{"formula": "α-cristobalite SiO2(101) with 4.9 single silanols per nm²", "case": "band of the O-H stretch of OH bonded to Al (2 modes per cell) at the reacting site before the step Al-O-H* + HfCl4 → Al-O-HfCl3* + HCl (earlier: AlMe3 monomer binds at O-H and loses Me as CH4, then H2O replaces the grafted group's Me with OH, releasing CH4 (twice)), 1.6 nm² cell", "xc": "r2SCAN+rVV10", "remark": "such values missed their lab check in r2SCAN+rVV10", "position of the band's lowest-lying mode in the harmonic approximation [cm^-1]": 3880, "highest harmonic frequency in the band [cm^-1]": 3895}